r²SCAN+rVV10 predicts that NiTeO$_{4}$ in Cmmm, #65 has a theoretical density of 6.43 g/cm3, an energy relative to competing phases of 22 meV atom⁻¹ and a cohesive energy (E$_{coh}$) of 4.30 eV atom⁻¹.
r²SCAN+rVV10 predicts that Hf$_{5}$Si$_{3}$C in P6$_{3}$/mcm, #193 has a theoretical density of 11.15 g/cm3, an energy relative to competing phases of 26 meV atom⁻¹, a cohesive energy (E$_{coh}$) of 7.08 eV atom⁻¹ and a total DOS at the Fermi energy of 0.51 per eV per atom.
r²SCAN+rVV10 gives Y$_{2}$TeI$_{2}$ in P$\bar{3}$m1, #164 a theoretical density of 5.45 g/cm3, a cohesive energy (E$_{coh}$) of 4.33 eV atom⁻¹ and a total DOS at the Fermi energy of 0.45 per eV per atom.
r2SCAN meta-GGA predicts that ThPdSn in P$\bar{6}$2m, #189 has a theoretical density of 10.33 g/cm3, a cohesive energy (E$_{coh}$) of 5.15 eV atom⁻¹ and a total DOS at the Fermi energy of 0.146 per eV per atom.
DFT (PBEsol) predicts that Sc$_{3}$CdN in Pm$\bar{3}$m, #221 has a theoretical density of 5.03 g/cm3 and a total DOS at the Fermi energy of 0.39 per eV per atom.
r2SCAN meta-GGA predicts that tetragonal ClF₂Sc in P4/mmm has a theoretical density of 2.43 g/cm3 and an energy relative to competing phases of 28 meV atom⁻¹.
r²SCAN+rVV10 predicts that Lu$_{2}$NCl$_{2}$ in P$\bar{3}$m1, #164 has a theoretical density of 7.67 g/cm3, an energy relative to competing phases of -23 meV atom⁻¹, a cohesive energy (E$_{coh}$) of 5.61 eV atom⁻¹ and a total DOS at the Fermi energy of 0.22 per eV per atom.
r²SCAN+rVV10 predicts that LiBeB$_{4}$N$_{5}$ in C2/c, #15 has a theoretical density of 2.12 g/cm3, an energy relative to competing phases of 29 meV atom⁻¹ and a cohesive energy (E$_{coh}$) of 6.25 eV atom⁻¹.